DFT results

Calculations on neutral $\mathrm{V_{P}}$ (site 2 of 3) in a sheet of AsP (periodic cell with 36 atoms) with LDA yield a work function of 4.61 eV.

With r²SCAN, we obtain for a (010) film of FeNiB (about 8 Å thick ({100} on the underlying tetragonal axes), with Mn for the outermost Fe) a density of states within about 0.2 eV of the Fermi level of 0.406 states/eV per atom, a spin polarisation near the Fermi level of -45.42 % and a largest spin moment on one atom of 3.473 μB.

With PBEsol, we obtain for a neutral O vacancy (next to 1 Cd and 3 Mg) in MgCd2ZnO4 (space group P3m1) (32-atom cell, from the pure elements) a defect formation energy of 4.36 eV.

With revPBE, we obtain for the (100) surface of ZrTi3O8 (space group Cmmm) (9.7 Å film) (remark: doubtful: it includes the strain energy of another functional's geometry) a surface energy of 0.56 J/m².